Simulation summary

4H-SiC, Mo at the Si position, 4H phase, k-type Si position, uncharged defect, 2 unpaired e⁻; DFT (r2SCAN); Mo self-force constant along the softest principal axis: 17.8 eV/Å²; intermediate principal on-site spring constant k_mid of molybdenum: 24.8 eV/Å²; Mo self-force constant along the stiffest principal axis: 24.8 eV/Å²